## L12 MnPt3 [Pm-3m], (111) surface, 8.9 Å film
DFT (LDA) results
WF: 5.6 eV